Calculated properties

A15 SnTa₃ was studied in SG4, where its electronic DOS in a window of about ±0.4 eV centered on the Fermi energy equals 1.002 states/eV per atom.
Mo₈WNb₃ (Immm, No. 71) was studied in DFT (PBEsol), where its electronic DOS in a window of about ±0.4 eV centered on the Fermi energy equals 0.533 states/eV per atom, its G_VRH equals 111.3 GPa, its VRH Young's modulus equals 292.1 GPa, its Poisson's ratio νH in the Hill approximation equals 0.312, its longitudinal acoustic velocity (polycrystalline average) equals 6.158 km/s and its speed of sound (shear waves, polycrystal) equals 3.219 km/s.
Within HSE06 hybrid DFT, a neutral Au-on-Al antisite in Pd4Au3Al (I4/mmm) (32-atom cell) is found to have an electronic DOS in a window of about ±0.4 eV centered on the Fermi energy of 0.244 states/eV per atom.
Within r2SCAN meta-GGA, Au₅Lu₂Y (Amm2, No. 38) is found to have an E_form of -0.87 eV/atom.
Within HSE06 hybrid DFT, K2TeI2Br2 (Fmmm) is found to have an E_form of -1.15 eV/atom.
Within DFT-LDA, Ga₂Co₂Sr (100) (I4/mmm, No. 139) (6.2 Å thin film) is found to have a net magnetization of 0.29 μ_B/atom.
PdRhLaSbAs (P4/nmm, No. 129) was studied in r2SCAN meta-GGA, where its electronic DOS in a window of about ±0.4 eV centered on the Fermi energy equals 0.410 states/eV per atom.
Within DFT (PBEsol), platinum substituting for cobalt (Pt_Co) in ThCr2Si2-type Co₂LaSi₂ (1/10 substitution) is found to have an electronic DOS in a window of about ±0.4 eV centered on the Fermi energy of 0.799 states/eV per atom.